DFT results

Formula, System, Theory, Remark, ΔE vs. wurtzite film [meV per formula unit]
"Al0.75Sc0.25N in the layered hexagonal phase constrained flat, with anion-site O at 6.25% and compensating cation vacancies at 2.08% of cation sites", "clamped to the wurtzite phase's (0001) plane at -1% biaxial strain, one quasi-random Al35Sc12N45O3 cell", LDA, not checked against measurements, 308.8